Computed values

[HSE06] one N atom replacing one O atom in a-InGaZnO4, at an O site originally bonded to Ga at 1.93 Å, Zn at 1.95 Å, Ga at 1.97 Å (remark: a learned potential made the glass; not checked against measurements, and a related check on crystals missed; a single hole may be bound too weakly; one site in one model; includes a lasting rearrangement of the glass): correlation energy U = 0.64 eV